Compound; Symmetry; Functional; Result
BaSrTiSnO6; F-43m; PBE0; total (electronic + ionic) dielectric constant 37.9
Cs3Rb6Tl3Re12Te29Se; R3; HSE; calculated E_g 1.61 eV
SiTeSe; P2_1/c; optB86b-vdW; net spin moment 0.00 μ_B/atom
YZrIn; P6_3/mmc; r²SCAN; volume 25.4 Å³ per atom